Ca vacancy in CaIn2S4 (Cccm) was studied in hybrid DFT (HSE06), where its (4+/2+) level relative to the valence band maximum equals 0.56 eV, its (4+/2+) level's depth below the conduction band minimum equals 2.55 eV, its (2+/0) level relative to the valence band maximum equals 0.58 eV, its (2+/0) level's depth below the conduction band minimum equals 2.53 eV, its (0/2-) level relative to the valence band maximum equals 1.14 eV and its (0/2-) level's depth below the conduction band minimum equals 1.97 eV.